Computed values

| crystal | space group | functional | remark | result |
|---|---|---|---|---|
| RbBrClF | Cm | r2SCAN+rVV10 | - | calculated E_gap 3.07 eV |
| ZnCN2 | I-4m2 | rev-vdW-DF2 | - | magnetic moment per atom 0.00 μB/atom |
| stannous oxalate | C2/c | r2SCAN+rVV10 | - | static dielectric constant κ 9.7 |
| gallium oxybromide | Pmmn | DFT (r2SCAN) | - | formation energy per atom -1.51 eV atom⁻¹ |
| CsYHgTe3 | Cmcm | r2SCAN+rVV10 | - | volume per atom 36.6 Å^3/atom |
| CsGaCr2O8 | P-3m1 | DFT (r2SCAN) | - | magnetic moment per atom 0.00 μB/atom |
| ScInSe2 | R-3m | r2SCAN+rVV10 | - | calculated density 5.27 g/cm³; E_hull (compound itself excluded from the hull) 36 meV/atom; cohesive energy (E_coh) 4.43 eV atom⁻¹ |
| Sm3TaO7 | Ama2 | DFT (r2SCAN) | - | hydrostatic piezoelectric coefficient dh 26.0 pC/N; algebraically smallest principal piezoelectric strain constant under a polar-axis field -8.2 pC/N; largest shear component of the piezoelectric tensor dij 36.1 pC/N; maximum thickness-shear mode (TSM) coupling k² 19.1 % |
| Li2PtSi | P6_3/mmc | DFT (r2SCAN) | - | solar-weighted absorptance of a planar surface 34 %; quasi-static Q_LSPR (−ε1/ε2) at 633 nm 1.32; reflectance at 633 nm 56 %; visible light transmission (VLT) at 10 nm film thickness 49 %; difference in reflectivity between polarization directions at a wavelength of 633 nm 70 points; ratio of the two largest principal plasma energies (smaller/larger) 1 |
| YAlC | Cmcm | r2SCAN+rVV10, for the best-conducting or the mean polarisation | - | energy of the first plasmon for the polarisation of highest conductivity or averaged over polarisations 16.76 eV |
| Na2Nb4O11 | R3c | DFT (r2SCAN) | - | formation energy per atom -2.81 eV atom⁻¹ |
| Be2P2S6 | C2/m | r2SCAN+rVV10, averaged at 300 K | - | mean hole effective mass mh* 0.61 m_0 |
| SrGeSeS | P2_1/c | r2SCAN+rVV10 | - | calculated density 4.41 g/cm³; E_hull (compound itself excluded from the hull) 43 meV/atom; cohesive energy (E_coh) 4.30 eV atom⁻¹ |
| Cs2Pb2S3 | I213 | DFT (r2SCAN) | - | calculated direct gap Eg^dir 1.76 eV |
| cadmium hexacyanoruthenate(II) | P-31m | r2SCAN+rVV10 | without LO-TO splitting | top zone-centre optical mode 2168 cm-1 |
| Na2ZnSiSe4 | Pc | r2SCAN+rVV10 | - | calculated density 3.86 g/cm³; E_hull (compound itself excluded from the hull) 33 meV/atom; cohesive energy (E_coh) 3.37 eV atom⁻¹ |